Calculated properties

Formula	Symmetry	Functional	Cell volume per atom [Å3/atom]
V₆O₁₁F	C2	r2SCAN+U	10.0